[PBEsol ΔSCF on r²SCAN+rVV10 geometries] bare, distorted (100) surface of cubic TaN, surface Ta atom (bonded to 5 N and H, and to C of the adsorbate; 0.7 Å below the adsorbate-free surface's top heavy atom; one of 2 alike) beside intact adsorbed GaMe3, coverage 0.65 per nm² (remark: its lab check passed, but had no case like this; the thin slab distorts; the surface is metastable, as it has a lower form; the slab is probably too thin, so it may be 0.4 eV off): core-level Ta 4f7/2 binding-energy shift (relative to the substrate's own line) = -0.09 eV